[evGW0] orthorhombic lithium gallium selenide: calculated band gap = 4.02 eV; vs observed: band gap = 3.65 eV (single crystal, 298 K)
[learned potential, on a structure that it relaxed and DFT didn't] TaMoS3(10-1) (space group P21/m), slab: large: adsorption energy of H by a learned potential, on a structure that it relaxed and DFT didn't = 0.12 eV, adsorption energy of N by a learned potential, on a structure that it relaxed and DFT didn't = 2.91 eV, adsorption energy of H less that of N by a learned potential, on a structure that it relaxed and DFT didn't = -2.79 eV
[r2SCAN meta-GGA] Ti4Al2Te (space group P4/nmm): largest atomic moment = 0.88 μB, magnetisation = 0.00 T, size of the spin polarisation at Fermi level = 0.00 %, lead of parallel spins over the best other order = -37 meV per magnetic atom
[r2SCAN+rVV10] ordered In0.5Al0.5P (space group Pmc21): volume = 22.8 Å³/atom